Formula & Space group & System & Method & Remark & Em (H_i, lowest-barrier path) [eV] \\
\hline
Lu2TiO5 & Cmcm & - & r2SCAN (on a learned potential's structures, which DFT didn't relax again where its forces were small, with any size correction from that potential's own relaxations) & here with no correction for the supercell's size & 0.55 \\
CaMg₇O₈ & Fmmm & ion: H, by: interstitial, directions: 1 & r2SCAN (on a learned potential's structures, which DFT didn't relax again where its forces were small, with any size correction from that potential's own relaxations) & - & 0.2 \\